DFT results

ReIr in P-6m2 was studied in r2SCAN, where its ΔH_f equals -0.21 eV atom⁻¹.
LaNb7O19 in P321, no. 150 was studied in r2SCAN, where its ΔH_f equals -3.01 eV atom⁻¹.
KVMo2Se6 in P-62m, no. 189 was studied in r2SCAN, where its ΔH_f equals -0.92 eV atom⁻¹.
RaIn4Se7 in Pc, no. 7 was studied in r2SCAN, where its ΔH_f equals -0.98 eV atom⁻¹.
Within r2SCAN, Tb2Rh5P2 in P4/mmm, no. 123 is found to have a ΔH_f of -1.09 eV atom⁻¹.
TlLaSiO4 in P2_12_12_1, no. 19 was studied in r2SCAN, where its ΔH_f equals -2.88 eV atom⁻¹.
InNbO3 in Pm-3m, no. 221 was studied in r2SCAN, where its ΔH_f equals -2.15 eV atom⁻¹.
Within r2SCAN, Os4Ga2Al2Ge3 in P-4c2, no. 116 is found to have a ΔH_f of -0.23 eV atom⁻¹.
Within r2SCAN+rVV10, NaZn2Bi2 in P-3m1, no. 164 is found to have a ΔH_f of -0.11 eV atom⁻¹.
Within r2SCAN, MnNi4Al2Si in R-3m is found to have a ΔH_f of -0.53 eV atom⁻¹.
SiSF8 in P1 was studied in r2SCAN+rVV10, where its ΔH_f equals -2.55 eV atom⁻¹.
SbNOF6 in P2_1, no. 4 was studied in r2SCAN+rVV10, where its ΔH_f equals -1.92 eV atom⁻¹.
Within r2SCAN, dmitryivanovite (CaAl2O4) is found to have a ΔH_f of -3.32 eV atom⁻¹. In experiments on it, the formation enthalpy is -2326.3 kJ/mol (298.15 K).
Within HSE06, ZnMoO4 in P2/c is found to have a ΔH_f of -1.79 eV atom⁻¹. Experimentally, ZnMoO4 (P-1) has a formation enthalpy of -1139.7 kJ/mol.
LiLaZn12 in Fm-3c, no. 226 was studied in r2SCAN, where its ΔH_f equals -0.29 eV atom⁻¹.
Within HSE06, ordered LiTa0.125Nb0.875O3 in R3, no. 146 is found to have a ΔH_f of -2.68 eV atom⁻¹.